Computed values

## Cl-covered Au(100) at a coverage of 8.9 Cl atoms/nm², starting from the clean surface, reaction HCl(g) → Cl(surface) + 1/2 H2(g), lateral cell area of 1.34 nm²
rev-vdW-DF2//r2SCAN+rVV10 results
remark: r2SCAN+rVV10 missed its lab check; a rebuilt layer, which a real surface needn't reach
cumulative average reaction energy up to this coverage, starting from zero: -0.10 eV

## WOF4(g) + CH3CH(CH3)OH(g) → WO(CH3CH(CH3)O)F3(g) + HF(g)
transition-state theory with Eckart tunneling on CCSD(T)//ωB97X-D3(BJ) results
remark: the same calculation in ωB97M-V missed its lab check on rates; overstated, as the saddle lies below the reactants; its basis overbinds saddles with such heavy atoms, so the barrier is probably too low
log₁₀ of the rate coefficient in cm³ molecule⁻¹ s⁻¹ at 100 °C in the high-pressure limit: -13.6
log₁₀ of the rate coefficient in cm³ molecule⁻¹ s⁻¹ at 200 °C in the high-pressure limit: -13.9
log₁₀ of the rate coefficient in cm³ molecule⁻¹ s⁻¹ at 300 °C in the high-pressure limit: -14.1
log₁₀ of the rate coefficient in cm³ molecule⁻¹ s⁻¹ at 400 °C in the high-pressure limit: -14.2

## hexagonal La2O3 [P-3m1, #164], Si_La–Vac_O complex, charge 0, spin 1/2, on the O site with 4 La at a mean 2.39 Å, about Cs symmetry, nucleus: Si with 3 O at 1.71 to 1.74 Å, part of the defect, 3.96 Å from the atom with the most spin
DD-PBE0 on HSE06 geometries results
remark: this charge is never the stable one
spin density integrated over the atom's Voronoi cell: 0.019 electrons

## a-Ga2O3, O atom (bonded to 3 Ga; 3.22 Å from the defect) at an O vacancy with one H 2.5 Å away (charge -1; as H on metal; the missing O was bonded to 3 Ga; the metals nearest to the vacant site are Ga at 1.1 Å, Ga at 1.6 Å, Ga at 2.5 Å, Ga at 3.1 Å and Ga at 3.4 Å)
HSE06 on r2SCAN geometries results
remark: such values missed their lab check; a learned potential made the glass; metals trap two of the electrons
¹⁷O NMR quadrupolar coupling parameter C_Q: 6.05 MHz